First-principles data

- α-Ta2C [P-3m1]: the Boltzmann equation for a metal (on r2SCAN's electron-phonon coupling, with PBEsol's spin-orbit correction) electron λ_mfp (300 K, r2SCAN, any SOC correction applied) 14.0 nm, ρph(300 K) 26.74 μΩ cm, line resistivity at 8 nm linewidth and 300 K (square cross-section, r2SCAN with any spin-orbit coupling correction) 55.1 μΩ cm, r2SCAN Drude scattering time τ of electrons at 300 K, including any SOC correction 24.6 fs, maximum-to-minimum directional resistivity ratio from r2SCAN with any spin-orbit coupling correction 1.38, minimum over directions of the phonon-limited resistivity ρ at 300 K (r2SCAN, with SOC correction if any) 21.85 μΩ cm [experiment: resistivity = 49 μΩ cm (293 K)]
- Ba2PCl [R-3m]: DFT-HSE06 computed minimum direct band gap 1.90 eV
- SrNb8O14 [Pbam], temperature: 600, bands: hse06, carriers: electrons, doping: 19: r2SCAN's bands fitted to HSE06's (with spin-orbit coupling) band gap used in the calculation (HSE06 with spin-orbit coupling) 0.92 eV
- pyroxene CaNiGe2O6: Boltzmann equation in r2SCAN+U relative contribution of phonon coherences to the lattice thermal conductivity at 300 K (BTE, r2SCAN+U) 8.67 %, mean phonon Γ/ω (r2SCAN+U, 300 K) 1.8 %
- TlPb3Se4 [Pm-3m]: r2SCAN+rVV10 plasma frequency for light polarized along a 2.22 eV, b-axis plasma frequency 2.22 eV, plasma frequency ωp along c 2.22 eV, largest principal plasma frequency 2.22 eV
- Mg3FeO4 [Pm-3m]: r2SCAN+U (remark: the magnetic order is undecided) largest local moment 3.40 μB, net magnetization 0.00 T
- Bi8Se9 [R-3m]: r2SCAN+rVV10 K0 35 GPa
- ordered In0.25Al0.75N [Cm]: DFT-r2SCAN ΔHf -1.17 eV atom⁻¹
- Mn3Pd [P-4m2]: DFT-r2SCAN K0 106 GPa
- W2N [P63/mmc]: r2SCAN+rVV10 density 17.55 g/cm^3, energy above the convex hull of competing phases 56 meV per atom, cohesion energy 7.48 eV atom⁻¹, DOS at the Fermi level 0.53 per eV per atom [experiment: W2N (cubic, Fm-3m): density = 17.7 g/cm³]
- Cu3ZnV4O14 [P1]: r2SCAN+U K0 73 GPa
- ScGe2 [Cmcm]: r2SCAN, with independent particles imaginary refractive index k of the film at 193 nm 2.47, n (film, λ = 193 nm) 1.35, thickness for OD 3 at 193 nm 44 nm
- YCd4 [I4/m]: r2SCAN+rVV10 V/N 22.6 A^3/atom
- BaY2NiO5 [Immm], temperature: 300, mass of: Ba, mass: 34.0: Boltzmann equation in r2SCAN, with Ba's mass set to 34 r²SCAN BTE mode-averaged phonon linewidth normalized by frequency at 300 K with mass substitution on one element 4.31 %, wave-like tunneling fraction of the lattice thermal conductivity at 300 K from the Boltzmann transport equation in r2SCAN with the mass of one element altered 14.12 %, four-phonon contribution to the total scattering rate of heat-carrying phonons at 300 K with one element's mass modified (BTE, r2SCAN) 11.4 %, κ-weighted median phonon MFP at 300 K with mass substitution on one element (Boltzmann transport, r2SCAN meta-GGA) 12.1 nm
- GeAs2S6 [R3]: r2SCAN+rVV10 rigidity modulus 16 GPa, E 40 GPa
- Sc2NiIn8 [P4/mmm]: DFT-r2SCAN total magnetic moment per atom 0.00 μB per atom
- YInTe2 [R-3m]: r2SCAN+rVV10 V/N 33.2 A^3/atom
- Sc2OSe2 [P21/c]: DFT-HSE06 computed minimum direct band gap 2.26 eV
- KNaPtTe2 [Cmc21]: r2SCAN+rVV10 ΔHf -0.85 eV atom⁻¹
- Y2Os5P2 [P4/mmm]: DFT-PBEsol total magnetic moment per atom 0.00 μB per atom
- bixbyite Sc2O3: DFT-HSE06 computed minimum direct band gap 5.72 eV, density 3.86 g/cm^3, energy above the convex hull of competing phases -975 meV per atom [experiment: band gap = 5.7 eV, density = 3.85 g/cm³ (cubic)]
- CuAl3As2Te2 [P-4m2], temperature: 300, grain: 20: Boltzmann equation in PET-MAD, on a structure that the potential relaxed and DFT didn't average lattice thermal conductivity at 300 K for a grain size of 20 nm (BTE, machine-learning potential) 3.20 W/(m·K)
- Pb3O4 [Pbam]: Boltzmann equation in r2SCAN Wigner coherence term as a fraction of the total lattice thermal conductivity at 300 K (r2SCAN, Boltzmann transport) 15.48 %, ratio of the largest to the smallest principal lattice thermal conductivity at 300 K calculated with r2SCAN 2.33, lattice thermal conductivity along the least conductive direction at 300 K (r2SCAN) 1.28 W/(m·K), r2SCAN average phonon linewidth-to-frequency ratio at 300 K 6.5 %, average lattice thermal conductivity at 300 K from the Boltzmann transport equation with r2SCAN 1.92 W/(m·K)
- KBaSb [P-62m]: r2SCAN+rVV10 K0 25 GPa
- SnAsTe3 [R3m]: optB86b-vdW energy of exfoliation 27.8 meV Å⁻²
- Ba3Pb2(BO3)3Cl [C2221]: r2SCAN+rVV10 density 5.86 g/cm^3, energy above the convex hull of competing phases -12 meV per atom, cohesion energy 5.91 eV atom⁻¹
- Y3Au4Zn2 [Amm2]: DFT-r2SCAN V/N 20.8 A^3/atom
- WTeS [P-3m1]: perturbation theory (r2SCAN) AMSET input high-frequency relative permittivity 12.7
- (01-11) Fe7Co2 surface [P-3m1]: DFT-r2SCAN WF 3.89 eV
- Mn2FeTaO6 [R3]: DFT-HSE06 computed energy band gap 2.69 eV
- (211) PdPt8 surface [I4/mmm]: DFT-r2SCAN surface energy σ 1.89 J m-2
- sanmartinite (ZnWO4), gap: HSE06: the Bethe-Salpeter equation (on r2SCAN's bands, from HSE06's gap) excitation energy of the lowest bright exciton (using the HSE06 band gap) 3.93 eV